DFT results

HSE06 gives Y2HfTe5 [C2/m] a calculated bandgap of 0.77 eV.
PBEsol gives GaN: GaN with 2 Mg added, and 2 Ga and 1 N removed, in charge state −1, structure 9c34e3 an energy relative to the starting structure of -0.88 eV.
r²SCAN predicts that LuNiSi$_3$ [I4mm] has a total magnetic moment per atom of 0.00 μB/atom.
r²SCAN gives Fe$_2$PdCuSb$_2$ [P4mm] an atomic volume of 16.5 Å^3/atom.
a learned potential, on slabs that it relaxed and DFT didn't gives EuAl$_2$Ge$_2$ [P$\bar{3}$m1] (face: (0 0 1)) a Wulff-averaged surface energy from slabs optimized by a machine learning interatomic potential without DFT relaxation of 0.77 J/m^2, a fractional contribution of the dominant facet family to the Wulff surface area, using MLFF-relaxed rather than DFT-relaxed slabs of 83 %, an equilibrium crystal shape (ECS) flatness (slabs relaxed by ML potential, not DFT) of 1, an elongation of the Wulff construction from slabs optimized with a machine learning interatomic potential but not with DFT of 1.13, a Wulff shape sphericity (MLIP-relaxed slabs, no DFT relaxation) of 0.86 and a {001} contribution to the surface area of the equilibrium crystal shape (ECS), from slabs optimized with an ML potential rather than DFT of 11 %.
r2SCAN predicts that phosphorus-doped ZnTe containing 10 mol% CdTe, with a dopant concentration of 10^19.12 cm⁻³, after growth in 10^0 bar of hydrogen at 1000 °C and anion share 0.42 followed by annealing at 400 °C has a log₁₀(p/cm⁻³) of 19.13, an acceptor binding energy of 0.0452 eV, a log10 of the compensating charge concentration in cm⁻³ of 13.18 and a chemical potential excess over saturation of -0.570 eV.
r2SCAN+rVV10 predicts that LaTaO$_2$F$_4$ [C2/m] has an atomic volume of 15.8 Å^3/atom.
LDA predicts that PrRu2P2 [I4/mmm] has a mass per unit volume of 8.45 g/cm^3 and a total density of states (TDOS) at E$_F$ of 0.44 per eV per atom.